Calculated properties

r²SCAN run on CrNi2Ag (P4/mmm), at 5 GPa finished: lowest optical phonon at the zone centre (negative if imaginary) = 107.9 cm⁻¹
r²SCAN run on tetragonal Ni2CoSc3 (P4/mmm) (remark: doubtful) finished: lowest optical phonon at the zone centre (negative if imaginary) = 104.2 cm⁻¹
PBEsol run on Ti3Ni2Zn3 (P-62m) finished: lowest optical phonon at the zone centre (negative if imaginary) = 117.1 cm⁻¹
MACE-MPA-0 (machine-learned potential) run on tetragonal SrNa2SiO4 (I-42m) finished: lowest optical phonon at the zone centre (negative if imaginary) = 22.98 cm⁻¹